a slab model of the orthorhombic Pca21 HfO₂ (010) surface (free-standing, 6 cation layers) (c is the polar axis, 3 O exchanged for 2 N, 1× per 26 Å² on each surface) was studied in r²SCAN+rVV10 (remark: not checked against measurements), where its mean cation–N bond length for 4-coordinate N at the surface equals 2.16 angstrom, its mean net Bader charge of surface N coordinated to 4 metal atoms equals -1.72 e, its mean cation–O bond length for 2-coordinate O at the surface equals 2.02 angstrom and its mean net Bader charge of surface O coordinated to 2 metal atoms equals -1.30 e.